HSE06 on r²SCAN geometries run on low-density amorphous InGaZnO4 (5.24 g/cm³), O atom (bonded to 3 In and 1 Ga; to 2 In and 1 Ga without the defect; 2.65 Å from the defect) at interstitial H (charge -1; as H on metal; nearest metals Ga at 1.6 Å, In at 2.7 Å, Ga at 2.7 Å, Ga at 2.9 Å and Zn at 2.9 Å) (remark: such values missed their lab check; a learned potential made the glass; usually not the lowest form at this charge) finished: ¹⁷O QCC (C_Q) = 2.83 MHz
r²SCAN+rVV10 run on MgO(100)-supported Ni_5 cluster (bare support), lowest flat-lying form (remark: the flat form isn't level) finished: shortest Ni-Ni distance in the cluster = 2.23 Å, d_min(O_surf) = 1.97 Å, net Bader charge of the cluster = -0.45 e, sum of the Hirshfeld spin moments of the cluster atoms = 4.2 μ_B, adhesion energy from a single-point free-cluster reference at the supported geometry (positive if bound) = 4.29 eV
RPBE-D3//r²SCAN+rVV10 run on MeNH2 adsorbed on Si(100)-(2×1), with one OH and one H on each dimer, and every OH on the same side of the row, coverage 0.85 per nm², intact (remark: not checked against measurements) finished: adsorption energy, negative when adsorption is favourable = -0.76 eV
r²SCAN+rVV10 run on a free-standing (001) film of 12 cation layers cut from polar orthorhombic (Pca21) HfO2, polar axis c, 1×2 cell, with 1 × (O²⁻ added on the positive face and O²⁻ taken off on the negative face) per 52 Å² cell (remark: not checked against measurements) finished: surface energy (mean of both faces) = 2.35 J/m², relative energy with the bulk monoclinic (P21/c) phase set to zero = 365.4 meV per cation, E_rel of the parent crystal (reference: bulk monoclinic P21/c) = 44.8 meV per cation, vacuum level on the side the polarization points toward minus that on the opposite side = 0.02 eV
DFT-r2SCAN run on amorphous In-Ga-Zn oxide (In:Ga:Zn = 2:1:1), Zn atom (neighbours O at 1.89, 1.94, 1.97 and 2.32 Å; nearest metal Zn at 3.21 Å; 1.89 Å from the defect) at an O vacancy (charge +2; the missing O was bonded to 1 In, 1 Ga and 2 Zn; nearest metals Zn at 1.9 Å, In at 2.4 Å, Zn at 2.8 Å, Ga at 2.8 Å and Ga at 3.6 Å) (remark: not checked against measurements; a learned potential made the glass; includes a lasting rearrangement of the glass; without the cell's charged background, about 0.2 eV higher per unit of positive charge; with the core hole its sign may differ) finished: Zn 1s binding energy shift in the initial-state approximation, relative to the Zn mean in the pristine film = 0.35 eV, initial-state Zn 1s core-level binding energy shift relative to the same atom in the defect-free structure = 0.49 eV
r²SCAN+rVV10 run on uncovered (111) face of CoSi2 with a terminal silicon–cobalt–silicon trilayer, Cl atom (bonded to Zr, and to Si of the surface; one of 2 alike) of intact adsorbed ZrCl4, coverage 0.91 per nm² (remark: at best metastable, as a reacted form is lower) finished: d(Cl–Zr) = 2.56 Å, bond length between adsorbate Cl and surface Si = 2.31 Å, vertical distance above the highest heavy atom of the adsorbate-free surface = 2.1 Å
r²SCAN+rVV10 run on SiO2(101) surface in the α-cristobalite phase with a silanol number of 4.9 OH/nm² (single silanols), etch step (*O)SiF3 + PF5(g) → *OPF4 + SiF4(g) (PF5 breaking the last Si-O back bond; once the site has reacted with 2 HF), 1.63 nm² cell finished: d(O–P) of the new bond in the product = 1.56 Å
HSE06-D3//r²SCAN+rVV10 run on SiH3(NMe2) adsorbed on bare AlN(10-10), coverage 1.08 per nm², intact (remark: not checked against measurements; at best metastable, as a reacted form is lower in r2SCAN+rVV10) finished: adsorption energy, negative when adsorption is favourable = -2.36 eV
ωB97M-V//ωB97X-D3(BJ) run on gas-phase reaction CHClBrI⁻ (weakly bound complex) → CHClI + Br⁻ (remark: not checked against measurements) finished: dissociation energy at 0 K = 0.72 eV
r²SCAN+rVV10 run on amorphous silicon nitride with 20 at.% incorporated H (SiN:H, simulated as Si44N62H26), reaction Si-N + H2 → Si-H + H-N of one molecule with one Si-N bond, at one 1.71 Å bond picked as typical, with the attacked Si bonded to 4 N, and the leaving N to 3 Si at angles of 117° and 126° to the bond, at the transition state (remark: the glass is a bond-switching model; the attacked bond doesn't fully break) finished: imaginary frequency (rest of the glass fixed) = 1021 1/cm, r(Si_attacked–N_leaving) = 1.84 Å, Si–H distance (attacked atom to the molecule's attacking atom) = 1.66 Å, H–H separation between the attacking and transferring atoms of the molecule = 1.17 Å, distance between the leaving N and the transferred H = 1.18 Å
RPBE//rev-vdW-DF2 run on loss of one H atom from adsorbed CH3CH to the Mo(110) surface, leaving CH2CH* and H* (remark: not checked against measurements) finished: energy of reaction with all species adsorbed separately = -0.55 eV
HSE06 ΔSCF on r²SCAN geometries run on amorphous In-Ga-Zn-O (In:Ga:Zn = 5:1:6), In atom (neighbours O at 2.12, 2.15, 2.17 and 2.26 Å; H at 1.85 Å; nearest metal Zn at 3.14 Å; 1.85 Å from the defect) at an O vacancy holding two H (charge 0; as two H on metals; the missing O was bonded to 1 In, 1 Ga and 1 Zn; nearest metals Zn at 1.9 Å, Ga at 1.9 Å, In at 2.3 Å, Zn at 3.4 Å and Zn at 3.5 Å) (remark: not checked against measurements; a learned potential made the glass) finished: ΔBE(In 3d) relative to the In mean in the defect-free film = 0.13 eV